r2SCAN ΔSCF run on GaAs, substitutional zinc on the gallium site (Zn_Ga), charge -1, atom: As with 3 Ga at 2.43 Å and 1 Zn at 2.44 Å, 2.4 Å from the defect (remark: such values missed their lab check; one k-point can split like atoms by about 0.3 eV) finished: binding-energy shift of the As 3d photoemission peak from its position in the defect-free material = -0.52 eV, initial-state As 3d binding-energy shift with respect to the pristine crystal = -0.55 eV, ΔE_B(As 3d) due to final-state effects (vs. the pristine host) = 0.03 eV
HSE06 ΔSCF run on Al2O3 on In0.5Ga0.5As(001) (cation-term.), As atom (bonded to 2 Ga at 2.44 to 2.48 Å and 2 In at 2.60 to 2.64 Å; 2.1 Å into the In0.5Ga0.5As from the interface) in a stack (remark: atoms' shifts narrowly missed their lab check; one small model of the interface; the alloy is an ordered stand-in) finished: ΔE_B(As 3d) referenced to the average line position inside the In0.5Ga0.5As = -0.28 eV
PBEsol ΔSCF on r2SCAN geometries run on c-BAs, substitutional tin on the boron site (Sn_B), charge +1, atom: As with 3 B at 2.05 Å and 1 Sn at 2.43 Å, 2.4 Å from the defect (remark: such values missed their lab check) finished: binding-energy shift of the As 3d photoemission peak from its position in the defect-free material = 0.45 eV
PBEsol ΔSCF on r2SCAN geometries run on GaN, arsenic-hydrogen pair (As_N–H_i), charge +1, atom: As with 4 Ga at 2.27 to 2.28 Å, part of the defect (remark: such values missed their lab check) finished: As 3d binding energy minus that of arsenic substituting for gallium in charge state +2 = -3.98 eV